{"compound": "C on Ga's site with added H near the interface of Al2O3 on GaN(0001)", "system": "3.3 Å into the GaN from interface 1, the Ga face, (0001), of GaN against Al2O3", "method": "HISS", "remark": "one site in one model; includes a wider rearrangement of the stack; an unsure charge correction; the passivant doesn't stay bonded at the defect; not checked against measurements", "binding energy of H relative to a free H atom (positive if bound), charge state +5 before and after binding [eV]": 3.06, "binding energy of H relative to a free H atom (positive if bound), charge state +4 before and after binding [eV]": 3.11, "binding energy of H relative to a free H atom (positive if bound), charge state +3 before and after binding [eV]": 2.03, "E_b vs. free H atom (E_F = E_V of GaN, positive when bound) [eV]": 3.11}